Simulation summary

| Formula | Space group | Method | Result |
|---|---|---|---|
| Au1 Br5 Ga1 | C2/c | r2SCAN+rVV10 | density of states at the Fermi level with spin-orbit coupling 0.05 per eV per atom |
| Ir1 Rh2 Ti3 | P4/mmm | r2SCAN meta-GGA | density of states at the Fermi level with spin-orbit coupling 0.72 per eV per atom; SOC-corrected cohesive energy 5.98 eV/atom |
| Br1 K3 Mo2 O7 | P6₃/mmc | r2SCAN meta-GGA | B_0 29 GPa |
| Cl9 Cu2 Mg1 Rb3 | P-3m1 | r2SCAN meta-GGA | magnetic moment 0.00 Bohr magnetons per atom |
| Ag3 Br2 Cl4 | C2/m | r2SCAN+rVV10 | hole mass along the b-axis 0.91 m_e; hole effective mass at 3° from [101] 1.8 m_e; hole effective mass at 8° from [10−1] 3.8 m_e |
| Pb3 Se4 Sr1 | I4/mmm | r2SCAN+rVV10 | computed min. direct gap (incl. SOC) 0.21 eV |
| Gd1 Rb2 Te4 Y1 | P-3m1 | r2SCAN+rVV10 | magnetic moment 0.00 Bohr magnetons per atom |
| BaCa5Te6 | C2/m | r2SCAN+rVV10 | Ba 5p electron count per atom (filled states) 6.0; mean energy of the filled barium 5p states measured from the valence band edge -12.67 eV; Te 5s electron count per atom (filled states) 1.8; mean energy of the filled tellurium 5s states measured from the valence band edge -9.93 eV; Te 5p electron count per atom (filled states) 5.4; mean energy of the filled tellurium 5p states measured from the valence band edge -1.53 eV |
| Ge3 Sr2 Zn1 | P6₃/mmc | r2SCAN meta-GGA | Zn–Ge nearest-neighbor distance 2.46 Å; smallest germanium–germanium separation d_min 2.64 Å; Sr–Ge nearest-neighbor distance 3.18 Å |
| AcCrMoO6 | P312 | r2SCAN+U | electric field gradient V_zz at Cr 0.102 ×10²¹ V/m²; asymmetry parameter η of the Cr EFG tensor 0.00; magnitude of the Cr quadrupole coupling constant 0.369 MHz; highest ν_NQR(Cr) 0.184 MHz; electric field gradient V_zz at Ac -14.2 ×10²¹ V/m²; asymmetry parameter η of the Ac EFG tensor 0.00 |
| Ba1 Br6 In1 Rb1 | P-31c | r2SCAN+rVV10 | V/N 38.9 Å³/atom |
| lanarkite-type Pb₂O(SeO₄) | - | r2SCAN meta-GGA | G-modulus 15.6 GPa; tensile modulus 41.7 GPa; negative ratio of transverse to axial strain 0.34; ρ_calc 7.17 g cm⁻³; hydrostatic bulk modulus 41.8 GPa; elastic anisotropy index Aᵁ 3.5 |
| B7 Br1 Co3 O13 | F222 | r2SCAN+U | Br 4p electron count per atom (filled states) 5.6; mean energy of the filled bromine 4p states measured from the valence band edge -1.31 eV |
| Fe2 O6 Pt1 | Pnnm | r2SCAN+U | V/N 10.8 Å³/atom |
| Zr2MoIr | P4/mmm | r2SCAN meta-GGA | reflectance at 450 nm 56 %; reflectance at 550 nm 54 %; reflectance at 633 nm 55 %; reflectance at 650 nm 55 % |
| Hf4PdC3 | R-3m | r2SCAN meta-GGA | interband imaginary permittivity ε″ at 3 eV 9.6; interband imaginary permittivity ε″ at 5 eV 8.2 |
| Pd1 Pt2 Sc1 | P4/mmm | r2SCAN meta-GGA | B_0 197 GPa |
| Ba2 Ca1 Sn1 Te4 | P2/m | r2SCAN+rVV10 | energy above the convex hull 48 meV per atom; cohesive energy E_c 4.08 eV/atom; ρ_calc 5.23 g cm⁻³; formation energy with SOC -1.552 eV/atom |
| Mn1 O9 Sr3 Ta2 | P-3m1 | r2SCAN+U shifted to the HSE06 gap | ordinary index n_o at 589 nm (E ⊥ c) 2.07; RI at 589 nm (along c) 2.06 |
| SrCaAg6 | Pmm2 | r2SCAN meta-GGA | stiffness matrix element C11 104 GPa; stiffness matrix element C12 41.1 GPa; stiffness matrix element C13 33.9 GPa; stiffness matrix element C22 40.5 GPa; stiffness matrix element C23 29.9 GPa; stiffness matrix element C33 44.0 GPa |
| N2 Se1 Zr2 | Immm | r2SCAN meta-GGA | average QTAIM atomic volume of Zr 11.9 Å^3; average QTAIM atomic volume of N 15.3 Å^3; average QTAIM atomic volume of Se 35.5 Å^3 |
| K2LiInP2 | Cmce | r2SCAN meta-GGA | energy above the convex hull 0.0 meV per atom; cohesive energy E_c 2.74 eV/atom; ρ_calc 2.91 g cm⁻³ |
| ScAlSn | Cmcm | r2SCAN meta-GGA | Fermi-level DOS projected onto Sc 3d orbitals (per eV per Sc atom) 0.53; Fermi-level DOS projected onto Al 3p orbitals (per eV per Al atom) 0.11; Fermi-level DOS projected onto Sn 5s orbitals (per eV per Sn atom) 0.011; Fermi-level DOS projected onto Sn 5p orbitals (per eV per Sn atom) 0.33 |
| Fe1 La1 O6 Ti1 Zn1 | Pc | r2SCAN+U | paramagnetic Curie–Weiss temperature -34 K |